Simulation summary

[DFT (r2SCAN)] CaScGe2 (P21/m), (001) slab: work function Φ = 2.39 eV
[PBEsol against the same structure] PtCu (Pm-3m), compare: structure: PBEsol energy relative to the lower-energy structure in its trial report = 65 meV/atom
[DFT (r2SCAN)] Nb2CAs MAX phase: cell volume per atom = 14.4 Å^3/atom
[DFT (r2SCAN)] PrNi2Si2 (I4/mmm), (103) slab: r2SCAN energy change on adsorption of NH3 without dissociation = -0.84 eV